Q: What does DFT-r2SCAN give for tetragonal BePdSe<sub>2</sub> (P4<sub>2</sub>/mmc)?
A: The shear modulus of elasticity is 26 GPa and the E-modulus is 71 GPa.

Q: What does DFT-PBEsol give for tetragonal Sc<sub>11</sub>Ti<sub>8</sub>Sb<sub>8</sub>Te<sub>3</sub> (I4/mmm)?
A: The shear modulus of elasticity is 38 GPa and the E-modulus is 101 GPa.

Task: estimate the r2SCAN+rVV10 result for trigonal GaTe (gallium telluride) (P-3m1).
Answer: shear modulus of elasticity 16 GPa and E-modulus 40 GPa

Q: What does DFT-r2SCAN give for tetragonal BaOs<sub>2</sub>Si<sub>2</sub> (I4/mmm)?
A: The shear modulus of elasticity is 63 GPa and the E-modulus is 147 GPa.

Task: estimate the DFT-r2SCAN result for orthorhombic RuSbTe (Pnma).
Answer: shear modulus of elasticity 43 GPa and E-modulus 112 GPa

Q: What does DFT-r2SCAN give for A15 Mo3Ge (Pm-3n)?
A: The shear modulus of elasticity is 128 GPa and the E-modulus is 329 GPa.

Task: estimate the DFT-r2SCAN result for Ce8BiTh3O24 (P2/m).
Answer: shear modulus of elasticity 71 GPa and E-modulus 190 GPa

Task: estimate the DFT-r2SCAN result for Ta3ZnN (Cmcm).
Answer: shear modulus of elasticity 106 GPa and E-modulus 278 GPa

In the lab, NbNi (amorphous) shows a Young's modulus of 130 GPa.
Q: What does DFT-r2SCAN give for rhombohedral NbNi (R-3m)?
A: The shear modulus of elasticity is 102 GPa and the E-modulus is 264 GPa.

Task: estimate the r2SCAN+rVV10 result for orthorhombic CdInF<sub>3</sub> (Pnma).
Answer: shear modulus of elasticity 16 GPa and E-modulus 42 GPa

Task: estimate the DFT-r2SCAN result for LiAl3 (I4/mmm).
Answer: shear modulus of elasticity 42 GPa and E-modulus 104 GPa

Task: estimate the DFT (LDA) result for tetragonal Ir<sub>2</sub>TaAl (I4/mmm).
Answer: shear modulus of elasticity 103 GPa and E-modulus 277 GPa

Task: estimate the r2SCAN+rVV10 result for Na8Ta2WSe12 (Cc).
Answer: shear modulus of elasticity 8 GPa and E-modulus 21 GPa

Q: What does r2SCAN+rVV10 give for tetragonal KPt<sub>4</sub>Ga<sub>3</sub> (P4/mmm)?
A: The shear modulus of elasticity is 44 GPa and the E-modulus is 116 GPa.

Task: estimate the r2SCAN+rVV10 result for tetragonal Rh<sub>2</sub>InH<sub>2</sub> (I4/mmm).
Answer: shear modulus of elasticity 61 GPa and E-modulus 164 GPa

Task: estimate the DFT-r2SCAN result for Y4GaN3 (P63/mmc).
Answer: shear modulus of elasticity 84 GPa and E-modulus 206 GPa

Task: estimate the DFT-r2SCAN result for trigonal Pt<sub>2</sub>Hf<sub>7</sub>N<sub>6</sub> (P-3m1).
Answer: shear modulus of elasticity 112 GPa and E-modulus 291 GPa

Q: What does DFT-PBEsol give for Zr2VAl3 (R-3m)?
A: The shear modulus of elasticity is 88 GPa and the E-modulus is 214 GPa.

Q: What does DFT-r2SCAN give for Ni2TiIn (Pmma)?
A: The shear modulus of elasticity is 32 GPa and the E-modulus is 90 GPa.

Task: estimate the r2SCAN+rVV10 result for trigonal NaGe<sub>10</sub>MoTe<sub>8</sub>Se<sub>4</sub> (P3m1).
Answer: shear modulus of elasticity 26 GPa and E-modulus 63 GPa

Q: What does DFT-r2SCAN give for Ga10 Pd1 Ti4 Zn1 (P4/mmm)?
A: The shear modulus of elasticity is 64 GPa and the E-modulus is 163 GPa.

Q: What does DFT-r2SCAN give for cubic Y<sub>2</sub>AgGa (Fm-3m)?
A: The shear modulus of elasticity is 36 GPa and the E-modulus is 93 GPa.

Q: What does r2SCAN+rVV10 give for tetragonal CoTe (cobalt(II) telluride) (P4/nmm)?
A: The shear modulus of elasticity is 24 GPa and the E-modulus is 57 GPa.

Q: What does DFT-r2SCAN give for Sr2MgHfO5 (Ima2)?
A: The shear modulus of elasticity is 64 GPa and the E-modulus is 163 GPa.